Computed values

- interstitial H in amorphous In-Ga-Sn oxide (In:Ga:Sn = 4:1:1): DD-PBE0 (remark: a learned potential made the glass; not checked against measurements; some of its traps are shallow in r2SCAN, and may ionise in a larger cell) standard deviation across sites of the energy of a hydroxyl next to two trapped electrons relative to the hydride in charge state -1 0.48 eV
- alpha-quartz germanium dioxide, O vacancy, net spin 1 μB at charge +1 and 0 μB at charge 0, in a metastable form at charge +1: HSE06 (remark: one charge is never the lowest (negative U); such barriers missed their lab check, and real ones can be far lower) Marcus electron-capture barrier, q = +1 1.37 eV, classical activation energy for hole capture at charge 0, from the CC diagram 0.00 eV, ΔE_b for h⁺ capture (Marcus), initial charge state 0 0.01 eV
- SiH2(NHtBu)2 adsorbed on GaN(0001), with NH2 on three in four of the top Ga atoms and NH3 on the rest, coverage 0.95 per nm², intact: HSE06-D3//r2SCAN+rVV10 (remark: not checked against measurements; the slab has an unscreened polarization field) adsorption energy (negative if bound) -0.82 eV
- α-alumina, pair made of C at the O position and Mg at the Al position, charge 0, spin 1/2, about C1 symmetry, nucleus: Al with 5 O at 1.87 to 1.98 Å and 1 C at 1.94 Å, 1.94 Å from the atom with the most spin: DD-PBE0 on HSE06 geometries aluminum-27 nuclear quadrupole coupling eQV_zz/h -12.4 MHz, local spin population from Voronoi analysis -0.001 electrons
- gas-phase H2S activation by Ni(CO)3 through oxidative addition to yield NiH(SH)(CO)3: transition-state theory with Eckart tunneling on r2SCAN-D4//ωB97X-D3(BJ) (remark: the same calculation in ωB97M-V missed its lab check on rates; may be far slower at low pressure) log₁₀ of the second-order rate constant (cm³ molecule⁻¹ s⁻¹) in the infinite-pressure limit at 100 °C -25.2, log₁₀ of the second-order rate constant (cm³ molecule⁻¹ s⁻¹) in the infinite-pressure limit at 200 °C -22.6, log₁₀ of the second-order rate constant (cm³ molecule⁻¹ s⁻¹) in the infinite-pressure limit at 300 °C -20.8, log₁₀ of the second-order rate constant (cm³ molecule⁻¹ s⁻¹) in the infinite-pressure limit at 400 °C -19.6
- initially bare SrO-terminated tetragonal SrTiO3(001) surface with 2 F in place of each of 2.5 O per nm², reaction O(surface) + F2(g) → 2 F(surface) + 1/2 O2(g), 1.21 nm² cell: rev-vdW-DF2//r2SCAN+rVV10 (remark: not checked against measurements) mean reaction energy between zero coverage and this coverage -5.46 eV
- amorphous oxide with a metal composition of In:Ga:Zn = 1:1:2, O atom (bonded to 2 Ga and 1 Zn; 3.90 Å from the defect) at an O vacancy holding one H (charge -1; as H on metal; the missing O was bonded to 1 In, 1 Ga and 2 Zn; nearest metals In at 1.6 Å, Ga at 1.6 Å, Zn at 2.5 Å, Ga at 2.9 Å and Zn at 2.9 Å): r2SCAN (remark: not checked against measurements; a learned potential made the glass; metals trap two of the electrons, and in HSE06 such forms are almost never as stable as charge +1; without the cell's charged background, about 0.2 eV higher per unit of positive charge; with the core hole its sign may differ) initial-state O 1s core-level shift (CLS) from the mean O binding energy in the defect-free film -0.11 eV, initial-state O 1s core-level shift (CLS) from the same atom's binding energy in the pristine structure 0.06 eV
- amorphous In-Ga-O with In:Ga = 1:5, O atom (bonded to 3 Ga; 3.67 Å from the defect) at interstitial H (charge -1; as a hydroxyl; nearest metals Ga at 2.6 Å, In at 2.7 Å, Ga at 2.8 Å, Ga at 2.9 Å and Ga at 3.2 Å): HSE06 on r2SCAN geometries (remark: such values missed their lab check; a learned potential made the glass; metals trap two of the electrons, and in HSE06 such forms are almost never as stable as charge +1; includes a lasting rearrangement of the glass) ¹⁷O quadrupolar coupling constant C_Q 4.42 MHz
- amorphous InGaZnO4 surface with 6.9 OH groups per nm², band of the bend of OH bonded to two Zn (mixed with the bend of OH bonded to Ga; bend of OH bonded to Al and In; the higher in wavenumber of 2 such; one mode per cell) at the reacting site before the step O-H* + O-AlCl2* → (O)2AlCl* + HCl (earlier: AlCl3 monomer binds at O-H and loses Cl as HCl), 1.2 nm² cell: r2SCAN+rVV10 (remark: one small patch, and a learned potential made the glass; other bonds also changed, which the equation doesn't show) relative contribution of the named vibration to the band 41 %
- Si-O bond hydrolysis of Si(OH)F2-OH with H3PO4 assistance in aqueous medium, 3 further explicit waters, etchant at 1 mol/L, associative path: r2SCAN-D4/SMD//B3LYP-D4 (remark: this method missed its lab check) ΔG‡(25 °C, largest rise from reactants or any earlier minimum) 31.9 kJ/mol, log10 of the pseudo-first-order Eyring rate constant per bond in s⁻¹ at 25 °C and 1 mol/L etchant 7.2
- cubic trimolybdenum silicide (Mo3Si) (space group #223), unsupported (100) film with a thickness of 0.92 nm, made, 7 atomic layers, both faces Mo/Si-terminated: r2SCAN g(E_F), electronic density of states per atom at the Fermi level 0.678 states/(eV atom)
- HZO (HfZrO4) (space group #65), N interstitial defect: DD-RSH-CAM (remark: this charge state isn't settled) d_NN(N–Zr) at q = -5 2.11 Å
- otherwise H-covered Si(001)-2×1, reaction SnH3* + H* → SnH2* + H2(g) (elimination from an adsorbed fragment; the group's H leaves with the other site's H) at the two atoms of one dimer (Si-SnH3 and Si-H), 2.36 nm² cell: HSE06-D3(BJ)//r2SCAN+rVV10 (remark: not checked against measurements; the path's product lies well above the lowest) reaction energy ΔE with the products at infinite separation 2.06 eV
- amorphous oxide with a metal composition of In:Ga:Zn = 1:4:1, O atom (bonded to 1 In and 2 Ga; 3.76 Å from the defect) at interstitial H (charge +1; as a hydroxyl; nearest metals Ga at 2.4 Å, Ga at 2.4 Å, Ga at 2.8 Å, Zn at 2.9 Å and Ga at 3.0 Å): HSE06 on r2SCAN geometries (remark: such values missed their lab check; a learned potential made the glass) ¹⁷O quadrupolar coupling constant C_Q 6.42 MHz
- rock-salt titanium nitride (space group #225), pair made of vanadium at the Ti position and a Ti vacancy, in the lowest form on its migration path: RPBE (remark: a rival form or path lies close; not checked against measurements) trace of the relaxation volume tensor -4.6 Å3
- gaseous Fe(iPr-amd)2, name: bis(N,N'-diisopropylacetamidinato)iron: B2GP-PLYP-D3(BJ)//ωB97X-D3(BJ) triplet–quintet electronic energy gap, E(triplet) − E(quintet) 0.77 eV
- a shorted capacitor of wurtzite Al0.75Y0.25N (0001) between B-ended ZrB2(0001) electrodes, 8 cation planes thick, ordered alloy with zigzag chains of the rarer cation, AlB2-type ZrB2 strained to fit the film, abrupt single-domain model: LDA on r2SCAN+rVV10 geometries (remark: not checked against measurements; the electrode is strained by up to 5.6%) electric field in the film perpendicular to the interfaces (positive in the polarisation direction) 5.2 MV/cm
- Sb_1 on Rh(100): PBEsol (remark: not checked against measurements) adatom adsorption energy, E_ads = E(slab+atom) − E(slab) − E(atom) -5.714 eV
- an O vacancy near the interface of SiO2 on the polar faces of Al0.25Ga0.75N, 4.1 Å into the amorphous SiO2 from interface 2, the N face, (000-1), of Al0.25Ga0.75N against SiO2, at a site bonded to 2 Si: HSE06 (remark: one site in one model; this method missed its lab check) isotropic Si-29 hyperfine coupling constant of the atom with the largest spin density, charge state +1 -296.1 MHz
- cyclic surface species [C(CH)CCHCHCH] on the Al termination of Ni2Al3(10-11): optB88-vdW//rev-vdW-DF2 (remark: the same calculation in rev-vdW-DF2 missed its lab check) formation energy ΔE_f with respect to gaseous CH4 and H2 6.03 eV
- amorphous In-Zn-O with In:Zn = 5:1, O atom (bonded to 2 In and 1 Zn; 2.63 Å from the defect) at an O vacancy holding one H (charge +1; as H on metal; the missing O was bonded to 3 In; nearest metals In at 2.0 Å, In at 2.0 Å, In at 2.2 Å, Zn at 3.3 Å and In at 3.6 Å): HSE06 on r2SCAN geometries (remark: such values missed their lab check; a learned potential made the glass) ¹⁷O quadrupolar coupling constant C_Q 4.76 MHz
- amorphous Ga-Zn-O with Ga:Zn = 5:1, O atom (bonded to 3 Ga; 3.93 Å from the defect) at interstitial H (charge +1; as a hydroxyl; nearest metals Ga at 2.4 Å, Ga at 2.4 Å, Ga at 2.8 Å, Zn at 2.9 Å and Ga at 3.0 Å): r2SCAN (remark: not checked against measurements; a learned potential made the glass; without the cell's charged background, about 0.2 eV higher per unit of positive charge; with the core hole its sign may differ) initial-state O 1s core-level shift (CLS) from the mean O binding energy in the defect-free film 0.88 eV, initial-state O 1s core-level shift (CLS) from the same atom's binding energy in the pristine structure 0.27 eV
- bare (111)-oriented aluminum surface, C atom (bonded to 2 H, O and C; one of 4 alike) of intact adsorbed Si(OEt)4, coverage 0.91 per nm²: r2SCAN ΔSCF on r2SCAN+rVV10 geometries (remark: not checked against measurements) initial-state part of the C 1s shift (relative to C bonded to 2 H, O and C in gaseous Si(OEt)4, after adding the adsorbate-free surface's work function) 1.38 eV
- reconstructed fluorinated β-Ga2O3(010) with terminal and bridging F, after replacing 0.7 O per nm² by 2 F each, 1.37 nm² cell: r2SCAN+rVV10 (remark: a rebuilt layer, which a real surface needn't reach; from a provisional projection) bond-averaged ICOHP after surface treatment for the surviving backbonds to F and O of a surface Ga atom with 1 newly attached F -5.11 eV